With PET-OMat-S (machine-learned potential), we obtain for a substitutional Ca impurity at the Sr site in tetragonal Pd1 Sb1 Sr1 [I41md] (1 in 10) a substitution energy of 0.2 eV.

Calculations on the (001) surface of Au5Ag6Zn [Immm] (12.0 Å film) with BEEF-vdW yield a work function of 4.7 eV.

With optB88-vdW, we obtain for tetragonal Co3 Mo1 Si5 [I-4m2] a density of states within about 0.4 eV of the Fermi level of 0.305 states/eV per atom.

Calculations on the orthorhombic Co2 Cu1 Pt2 (110) surface [Imm2] (8.5 Å film) with r2SCAN meta-GGA yield a density of states within about 0.2 eV of the Fermi level of 0.641 states/eV per atom, a spin polarisation near the Fermi level of -46.92 % and a largest spin moment on one atom of 2.189 μB.

With PBEsol+DMFT, we obtain for H2MnPO5 [C2/c] (remark: not the ground state) a largest lasting moment of a d shell in the paramagnet of 3.920 μB and a largest instantaneous moment of a d shell of 3.993 μB.

Calculations on the monoclinic Ba2 C1 I2 N2 (010) surface [C2/m] (9.5 Å film) with vdW-DF2 yield an electron affinity of 2.5 eV.

With r2SCAN meta-GGA, we obtain for the tetragonal Ni3 Pt4 Sn1 (100) surface [I4/mmm] (5.8 Å film) a density of states within about 0.2 eV of the Fermi level of 0.794 states/eV per atom, a spin polarisation near the Fermi level of -49.21 % and a largest spin moment on one atom of 1.062 μB.

Calculations on the trigonal Ag2 Al7 (11-20) surface [P-31m] (10.2 Å film) with DFT-LDA yield a density of states within about 0.2 eV of the Fermi level of 0.338 states/eV per atom.

With HSE06 hybrid DFT, we obtain for the orthorhombic Al1 B1 P2 (100) surface [Pmn21] (8.6 Å film) an electron affinity of 3.7 eV.

Calculations on the rhombohedral Co1 Ge2 Pd1 Si2 (11-20) surface [R3m] (5.9 Å film) with HSE06 hybrid DFT yield a work function of 4.8 eV.

Calculations on the monoclinic C4 Hf1 Mo1 Ta2 (010) surface [C2/m] (7.9 Å film) with HSE06 hybrid DFT (remark: doubtful: it includes the strain energy of another functional's geometry) yield a surface energy of 3.4 J/m2.

Calculations on a neutral P monovacancy in rhombohedral Ca1 I1 P1 Sr1 [R3m] (28-atom cell, from the pure elements) with HSE06 hybrid DFT (remark: doubtful: it includes the strain energy of another functional's geometry) yield a defect formation energy of 4.3 eV.

Calculations on the tetragonal Nb1 Si1 Y1 (100) surface [I4/mmm] (7.9 Å film) with BEEF-vdW yield a density of states within about 0.2 eV of the Fermi level of 1.201 states/eV per atom.

Calculations on the tetragonal Al4 Co5 Ta1 (101) surface [P4/mmm] (8.2 Å film) with PBEsol+SOC yield a density of states within about 0.2 eV of the Fermi level of 0.887 states/eV per atom, a largest spin moment on one atom of 1.452 μB and a largest orbital moment on one atom, in size of 0.110 μB.

With r2SCAN meta-GGA, we obtain for a neutral Nb antisite on the Ta site in tetragonal Nb1 Pd1 Ta1 [P4/nmm] (24-atom cell, from the pure elements) a defect formation energy of 0.1 eV.

With HSE06 hybrid DFT, we obtain for hexagonal close-packed Li a theoretical band gap of 0.0 eV. Experimentally, Li (bcc, Im-3m) has a band gap of 0 eV (a metal, no gap).

Calculations on monoclinic Au3 Ga1 Sn1 [P21/m] with r2SCAN-L yield a density of states within about 0.2 eV of the Fermi level of 0.344 states/eV per atom.

With DFT (PBEsol), we obtain for a neutral N monovacancy (site 2 of 5) in triclinic C2 N5 V2 Zr5 [P1] (28-atom cell, from the pure elements) (remark: doubtful: the cells may differ in a second way, such as a distortion that only some of them made, so their differences needn't come from the stated change) a defect formation energy of 2.6 eV.

With HSE06+D3, we obtain for a two-dimensional crystal of trigonal Hf2 Se6 Ti1 [P-31m] (4 layers) a mean distance to the nearest neighbour of 2.586 Å, a height between the outermost atoms of 22.03 Å and a mean spacing of the layers of 6.314 Å.

Calculations on CoPtCu [I4mm] with EAM (force field) yield a lowest optical phonon at the zone centre (negative if imaginary) of 121.7 cm⁻¹.

Calculations on a substitutional Sn impurity at the In site in hexagonal Hf10 In3 Sb3 [P-62m] (1 in 6) with r2SCAN+SOC (remark: doubtful: it includes the strain energy of another functional's geometry) yield a substitution energy of -0.4 eV.

Calculations on a neutral Se interstitial in rhombohedral ordered HgSe0.5Te0.5 [R3m] (32-atom cell) with r2SCAN0 yield a theoretical widest gap near the Fermi level of 1.344 eV and a theoretical gap between filled and empty levels of 1.344 eV.

Calculations on a substitutional Au impurity at the Ga site in alpha-Ga2O3 (6.25% Au) with r2SCAN meta-GGA yield a net spin moment of the cell of 2 μB and a largest spin moment on one atom of 0.905 μB.

With r2SCAN meta-GGA, we obtain for the monoclinic Mo4 W5 (100) surface [C2/m] (14.1 Å film) a work function of 4.0 eV.